| Crystal | Space group | Method | Remark | Result |
|---|---|---|---|---|
| rhombohedral AgLi₄NBr₂ | R3̄m | MACE-MPA-0 (machine-learned potential) | without LO-TO splitting | highest Γ-point phonon frequency 594 cm-1 |
| monoclinic Sc₂AsPSe₈ | C2 | rVV10 | - | a-axis length 10.10 angstrom; unit-cell parameter b 7.853 angstrom; lattice parameter c 7.884 angstrom; density ρ 4.400 g/cm3; ⟨d_NN⟩ 2.398 angstrom; β (conventional cell) 92.11 ° |